DFT results

GGA-PBE run on SrMgO2 (Pnma), (001) surface, 17.1 Å film finished: calculated lowest direct bandgap = 2.876 eV